First-principles data

[r²SCAN] Cs3NaTe4 (Immm), -1.6% uniaxial strain along [001]: energy relative to the unstrained cell = 0.892 meV/atom, uniaxial stress, positive in tension = -0.346 GPa
[PET-OMAD-S (machine-learned potential)] rock-salt ScN (Fm-3m), +1.5% biaxial strain in the (110) plane, other dimensions held: energy relative to the unstrained cell = 7.574 meV/atom, mean in-plane stress, positive in tension = 7.182 GPa
[MACE-MPA-0 (machine-learned potential)] Cd4HgSe2Te3 (R3m), +3.6% uniaxial strain along [11-20], other dimensions held: energy relative to the unstrained cell = 7.484 meV/atom, uniaxial stress, positive in tension = 1.911 GPa
[PBEsol] Cs3RhF6 (C2/m), -2% uniaxial strain along [010]: energy relative to the unstrained cell = 0.720 meV/atom, uniaxial stress, positive in tension = -0.456 GPa
[rVV10] Sb2AsS2 (C2/m), +3% biaxial strain in the (100) plane: energy relative to the unstrained cell = 9.853 meV/atom, mean in-plane stress, positive in tension = 1.984 GPa
[PET-OMAD-S+D3(BJ) (machine-learned potential)] ordered Sn0.25Ge0.75O2 (C2/m), +1% uniaxial strain along [100]: energy relative to the unstrained cell = 0.490 meV/atom, uniaxial stress, positive in tension = 1.581 GPa
[r²SCAN] Fr9Bi2Sb (Immm), -1.5% biaxial strain in the (010) plane: energy relative to the unstrained cell = 0.448 meV/atom, mean in-plane stress, positive in tension = -0.087 GPa
[SevenNet-l3i5 (machine-learned potential)] Ti2Tl3 (Fdd2), +1.2% shear strain between [001] and [010]: energy relative to the unstrained cell = 0.152 meV/atom, shear stress = 0.180 GPa
[MACE-MPA-0+D3(BJ) (machine-learned potential)] NaHg2GaS4 (I-42m), +2.25% biaxial strain in the (001) plane (remark: doubtful: it relaxed to a cell whose proportions differ from the given one's by over 8%): energy relative to the unstrained cell = 2.043 meV/atom, mean in-plane stress, positive in tension = 0.616 GPa
[MACE-MPA-0+D3(BJ) (machine-learned potential)] Zn7S3Se4 (Imm2), +1% biaxial strain in the (001) plane, other dimensions held: energy relative to the unstrained cell = 1.954 meV/atom, mean in-plane stress, positive in tension = 1.429 GPa
[CHGNet 0.3.0 (machine-learned potential)] VFe5S8 (Pm), -2.4% biaxial strain in the (001) plane, other dimensions held: energy relative to the unstrained cell = 6.217 meV/atom, mean in-plane stress, positive in tension = -2.508 GPa
[r²SCAN] ordered Hf0.75Ti0.25S2, sheet, -1.5% biaxial strain in its plane: energy relative to the unstrained cell = 5.612 meV/atom, mean in-plane stress, positive in tension = -1.656 N/m
[r²SCAN] Ti3InN (Pm-3m), -1.6% uniaxial strain along [001]: energy relative to the unstrained cell = -1.482 meV/atom, uniaxial stress, positive in tension = 0.872 GPa
[MACE-MPA-0 (machine-learned potential)] Na3AuTe2 (I4132), +3.6% uniaxial strain along [111], other dimensions held: energy relative to the unstrained cell = 3.926 meV/atom, uniaxial stress, positive in tension = 1.060 GPa
[PBEsol] Sc4C3 (I-43d), -2.4% biaxial strain in the (110) plane: energy relative to the unstrained cell = 12.51 meV/atom, mean in-plane stress, positive in tension = -6.591 GPa
[CHGNet 0.3.0 (machine-learned potential)] Sn6S5 (C2/m), -1.6% uniaxial strain along [001] (remark: doubtful: it relaxed to a cell whose proportions differ from the given one's by over 8%): energy relative to the unstrained cell = 0.053 meV/atom, uniaxial stress, positive in tension = -0.057 GPa
[PBEsol] Hf3ZrO8 (P-4m2), -3% biaxial strain in the (110) plane, other dimensions held: energy relative to the unstrained cell = 34.39 meV/atom, mean in-plane stress, positive in tension = -17.87 GPa
[r²SCAN] Zr2TiPd2Ni2As4 (Pm), +3% biaxial strain in the (001) plane: energy relative to the unstrained cell = 19.50 meV/atom, mean in-plane stress, positive in tension = 6.029 GPa
[PBEsol] SrMg3PbN4 (Cm), +1.5% uniaxial strain along [001]: energy relative to the unstrained cell = 0.790 meV/atom, uniaxial stress, positive in tension = 1.095 GPa
[MACE-MPA-0 (machine-learned potential)] IrCo5Ni (Cmmm), +2% biaxial strain in the (100) plane: energy relative to the unstrained cell = 7.987 meV/atom, mean in-plane stress, positive in tension = 5.149 GPa
[PET-OMat-S (machine-learned potential)] MoGa2 (P6222), -1.5% biaxial strain in the (0001) plane: energy relative to the unstrained cell = 6.921 meV/atom, mean in-plane stress, positive in tension = -4.136 GPa
[PET-MAD-S 1.6 (machine-learned potential)] BaSrNiSbO6 (F-43m), +2% biaxial strain in the (001) plane: energy relative to the unstrained cell = 7.082 meV/atom, mean in-plane stress, positive in tension = 4.505 GPa
[SevenNet-l3i5 (machine-learned potential)] Cu2CdIn2Se5 (Cm), -0.8% biaxial strain in the (001) plane: energy relative to the unstrained cell = 0.614 meV/atom, mean in-plane stress, positive in tension = -0.469 GPa
[rev-vdW-DF2] Ba2TlPCl2 (P-6m2), -2.25% uniaxial strain along [1-100]: energy relative to the unstrained cell = 1.694 meV/atom, uniaxial stress, positive in tension = -0.665 GPa
[rev-vdW-DF2] Bi2Se2Te (R3m), +1% biaxial strain in the (0001) plane: energy relative to the unstrained cell = 1.201 meV/atom, mean in-plane stress, positive in tension = 0.706 GPa
[GFN1-xTB (tight binding)] rock-salt PbTe (Fm-3m), +3.6% shear strain between [110] and [001]: energy relative to the unstrained cell = 1.763 meV/atom, shear stress = 0.494 GPa
[GFN1-xTB (tight binding)] In4AlP4As (R3m), -2% biaxial strain in the (11-20) plane: energy relative to the unstrained cell = 6.774 meV/atom, mean in-plane stress, positive in tension = -2.102 GPa
[r²SCAN] Cu2GeSe3 (Cc), +1% uniaxial strain along [100]: energy relative to the unstrained cell = 0.527 meV/atom, uniaxial stress, positive in tension = 0.874 GPa
[PET-OMat-S (machine-learned potential)] Rb2PbTe2 (Ibam), -0.75% biaxial strain in the (001) plane: energy relative to the unstrained cell = 0.440 meV/atom, mean in-plane stress, positive in tension = -0.195 GPa
[PET-OMat-S (machine-learned potential)] TaAs2 (C2/m), +2.25% shear strain between [010] and [001]: energy relative to the unstrained cell = 2.588 meV/atom, shear stress = 2.005 GPa
[r²SCAN] HfNiAl (P-62m), -3.6% uniaxial strain along [1-100], other dimensions held (remark: doubtful): energy relative to the unstrained cell = 17.14 meV/atom
[SevenNet-0 (machine-learned potential)] Rb2TeO2F4 (I4/m), -1.5% uniaxial strain along [100]: energy relative to the unstrained cell = 0.192 meV/atom, uniaxial stress, positive in tension = -0.186 GPa